Calculations on a hydroxyl's O at interstitial H (charge +1) in non-crystalline In-Ga oxide of metal composition In:Ga = 2:1 with r2SCAN with a full core hole (remark: such values missed their lab check; a learned potential made the glass; some sites include a lasting rearrangement of the glass) yield a mean of 33 site-resolved O K-edge NEXAFS onsets (threshold of 0.25 Mb, spectra broadened by 1 eV and calibrated to the experimental peak of ZnO) of 533.42 eV, a minimum O K-edge absorption onset over 33 sites (cross-section threshold 0.25 Mb, 1 eV broadening, calibrated to the measured ZnO peak) of 532.59 eV, a photon energy at which the O K-edge absorption cross-section rises to 0.25 Mb (highest of 33 sites, 1 eV broadening, calibrated on the experimental ZnO peak) of 534.40 eV, a 1σ dispersion in the onset position of the oxygen K absorption edge over 33 sites of 0.43 eV, a site-averaged O K-edge XANES onset energy (7 sites with 2 In nearest neighbors, 0.25 Mb cross-section criterion, 1 eV broadening, energy scale aligned with the measured ZnO peak) of 532.92 eV and an O K-edge absorption onset averaged over the 4 sites bonded to 2 In and 1 Ga (0.25 Mb threshold, 1 eV broadening, calibrated to the measured ZnO peak) of 533.48 eV.